Calculated properties

## CH3F2NOS (P-1), +1% biaxial strain in the (100) plane
HISS results
calculated lowest direct band-gap energy E_dir: 7.967 eV

## AgNaIn2Te4 (Pmm2)
B3PW91 results
calculated band-gap energy: 1.32 eV

## FeRh2S4 (P-1), +1% uniaxial strain along [001]
HISS results
remark: doubtful: the result may owe much to the strain of another method's geometry
maximum spin magnetic moment on a single atom: 1.757 μB

## Pb2FeSbO6 (Fm-3m)
PET-OMat-S (machine-learned potential) results
remark: not the ground state
bulk modulus K: 150 GPa

## LaNiNb2O7F (P4/mmm)
MS-PBEl results
calculated band-gap energy: 1.29 eV

## LaSH (P-6m2), at 3 GPa
WC results
CBM effective mass: 0.37 m_0

## SrMg2F6 (C2/m)
BEEF-vdW results
calculated lowest direct band-gap energy E_dir: 7.292 eV

## Ta4VWMn2 (P4/mmm), +2% biaxial strain in the (001) plane
GAM results
electronic density of states near the Fermi level (within about 0.2 eV): 0.746 states/eV per atom
strain energy: 14.65 meV per atom
mean in-plane normal stress in the tension-positive convention: 7.421 GPa